First-principles data

| compound | space group | method | σ_abs/V for a small spherical nanoparticle in water at λ = 400–700 nm [μm²/μm³] | σ_abs/V for a small spherical nanoparticle in water at λ = 700–1350 nm [μm²/μm³] |
|---|---|---|---|---|
| PdAs3 | Im-3, No. 204 | r2SCAN | 14 | 5.1 |